Calculated properties

one-shot HSE06 on r2SCAN+rVV10 orbitals and geometries gives a substrate-free HfO2 film 2 cation layers thick, cut parallel to the (111) plane of the monoclinic P21/c crystal (uncapped, lattice free to relax in plane, pre-relaxation areas) (remark: not checked against measurements; the film left that phase as it relaxed, and what it became depends on the search; the k-mesh can miss a band edge) an ionisation energy (mean of both faces) of 8.56 eV, an electron affinity averaged over both surfaces of 2.09 eV and a calculated bandgap energy (counting any surface states) of 6.47 eV.
one-shot HSE06 on r2SCAN+rVV10 orbitals and geometries gives an isolated slab with 6 metal-atom layers built from bulk ferroelectric Pca21 Hf0.5Zr0.5O2 in the (001) orientation (polar c axis, alternating Hf and Zr planes, 1×2 supercell, 3 OH⁻ adsorbed on the positive surface and 3 H⁺ on the negative surface per 53 Å² cell) (remark: this method missed its lab check; sensitive to the arrangement of H; the k-mesh can miss a band edge) a bulk-referenced ionization potential of the positively polarized surface of 8.12 eV and an ionization energy from the bulk VBM at the negative polar surface of 7.46 eV.
r2SCAN+rVV10 gives a freestanding (112)-oriented tetragonal ZrO2 (P42/nmc) thin film with a thickness of 12 cation layers (indices based on a 3.6 × 3.6 × 5.2 Å unit cell, bare surfaces) (remark: the same calculation in HSE06 missed its lab check; the k-mesh can miss a band edge) a mean bulk-based ionization potential (IP) of the top and bottom surfaces of 7.08 eV.